Simulation summary

- triclinic AsTe (#2), 300 K: r2SCAN+rVV10 lattice thermal conductivity (a) 1.3 W/(m K), lattice thermal conductivity (b) 0.66 W/(m K), lattice thermal conductivity (c) 0.74 W/(m K)
- orthorhombic Ba<sub>2</sub>Gd(CO<sub>3</sub>)<sub>2</sub>F<sub>3</sub> (#60), 300 K: r²SCAN lattice thermal conductivity 1.6 W/(m K), isotopically pure lattice thermal conductivity 1.6 W/(m K), lattice thermal conductivity in 100 nm grains 1.3 W/(m K), lattice thermal diffusivity 0.73 mm²/s, isochoric heat capacity 2.13 MJ/(m³ K), heat capacity weighted anharmonic linewidth percent of frequency 3.1
- D022 VNi<sub>3</sub> (#139), 600 K: r²SCAN (remark: metallic, and in good metals electrons carry most of the heat; by r2SCAN, their part is 54 W/(m K) at 300 K; the lattice part leaves out scattering by electrons, so may be too high) lattice thermal conductivity 11 W/(m K), isotopically pure lattice thermal conductivity 12 W/(m K), lattice thermal conductivity in 100 nm grains 9.5 W/(m K), lattice thermal diffusivity 2.9 mm²/s, isochoric heat capacity 3.73 MJ/(m³ K), heat capacity weighted anharmonic linewidth percent of frequency 1.2
- rhombohedral magnesium indium chromium sulfide Mg<sub>2</sub>InCr<sub>3</sub>S<sub>8</sub> (#166), 300 K: r²SCAN lattice thermal conductivity 12 W/(m K), isotopically pure lattice thermal conductivity 12 W/(m K), lattice thermal conductivity in 100 nm grains 5.6 W/(m K), lattice thermal diffusivity 6.4 mm²/s, isochoric heat capacity 1.85 MJ/(m³ K), heat capacity weighted anharmonic linewidth percent of frequency 0.69